Co7O2(AsO6)(AsO4) [Imma] | r2SCAN+U | u$_{rms}$(Co) along a at 298 K: 0.074 Å | rms vibrational amplitude of Co in the b direction at 298 K: 0.069 Å | root mean square atomic displacement (Co, ∥ c, 298 K): 0.075 Å | u$_{rms}$(As) along a at 298 K: 0.059 Å | rms vibrational amplitude of As in the b direction at 298 K: 0.060 Å | root mean square atomic displacement (As, ∥ c, 298 K): 0.060 Å
rhombohedral AuGaO$_2$ [R$\bar{3}$m, #166] | r²SCAN | atomic volume: 12.0 Å³ per atom
tetragonal BiMnO$_4$ [I4$_1$/amd, #141] | r2SCAN+U (remark: has imaginary modes; may be too low, without LO-TO splitting) | maximum phonon wavenumber: 861 1/cm
hexagonal Ca$_2$Ge$_3$Pt [P6/mmm, #191] | r²SCAN | ħω_p,a: 3.0 eV | plasma energy along the c axis: 3.9 eV